First-principles data

formula & case & method & remark & result \\
\hline
otherwise clean silicon (001)-(2×1) surface & reaction H* + H* → H2(g) (recombinative desorption) at neighbouring atoms of two dimers in one row (Si-H and Si-H), slab model with a 2.36 nm² lateral cell & HSE06-D3(BJ)//r2SCAN+rVV10 & r2SCAN+rVV10 missed its lab check on barriers; a bare dimer is flat rather than buckled in some state; the reference surface relaxed to a lower form & energy barrier 2.23 eV; reverse barrier from the adsorbed products 0.13 eV \\
otherwise H-passivated Si(001)-2×1 surface & reaction SnH3* + H* → SnH2* + H2(g) (elimination from an adsorbed fragment; the group's H leaves with the other site's H) at neighbouring atoms of two dimers in one row (Ge-SnH3 and Ge-H), slab model with a 2.36 nm² lateral cell & RPBE//r2SCAN+rVV10 & not checked against measurements; a spin crossing wasn't calculated & energy barrier 1.56 eV; E$_a$,overall incl. desorption (largest energy increase from any state to a later one) 1.56 eV \\
amorphous Si$_3$N$_4$ surface with 4.3 NH$_2$ nm⁻² and 4.3 NH nm⁻² & reaction N-H* + Ge2H6 → N-GeH3* + GeH4, 1.16 nm² of surface per supercell & HSE06-D3(BJ)//r2SCAN+rVV10 & r2SCAN+rVV10 missed its lab check on barriers; its edge-sharing tetrahedra may be unusually reactive; one patch of a glass that a learned potential made; the slab has a lower form & E$_a$ from the adsorbed state 1.47 eV; transition-state energy relative to the separated reactants 0.81 eV \\
HfO$_2$ (amorphous, 6.7 surface F per nm²) & reaction F* + RuO4 → RuO4F* (bound by one of its O in the place of that F), 1.19 nm² of surface per supercell & rev-vdW-DF2//r2SCAN+rVV10 & r2SCAN+rVV10 missed its lab check on barriers; one patch of a glass that a learned potential made; the slab has a lower form & E$_a$ from the adsorbed state 1.59 eV; transition-state energy relative to the separated reactants 0.84 eV \\
α-cristobalite SiO$_2$(101) terminated by 4.9 non-geminal single silanol groups per nm² & reaction O-Hf(C5H5)(NMe2)2* + NH3 → O-Hf(NH2)(NMe2)2* + CpH (co-reactant's ligand exchange; following O-H* + HfCp(NMe2)3 → O-Hf(C5H5)(NMe2)2* + HNMe2; the grafted Hf is bonded to one O of the surface), slab model with a 1.63 nm² lateral cell & rev-vdW-DF2//r2SCAN+rVV10 & r2SCAN+rVV10 missed its lab check on barriers; a barrierless path may exist; a higher saddle may lie on the way & activation barrier from the adsorbed state 1.48 eV; transition-state energy relative to the separated reactants 0.78 eV; reverse barrier from the adsorbed products 0.40 eV; E$_a$,overall incl. desorption (largest energy increase from any state to a later one) 1.56 eV \\